Calculated properties

BaLiBi (P63/mmc, No. 194) (shear strain of +1.8% between the [0001] and [1-100] directions) was studied in sX-LDA, where its calculated Eg (direct) equals 0.758 eV.